DFT results

* HfSiC2 in P3m1: MACE-MPA-0 (machine-learned potential) volume per atom 13 A^3/atom